DFT results

compound	space group	functional	remark	mixing energy relative to BaSnRhGe2 and BaPbRhGe2 in the I4mm structure [meV per atom]
Ba2SnPbRh2Ge4	#38	revTPSS	doubtful: it includes the strain energy of another functional's geometry	-0.899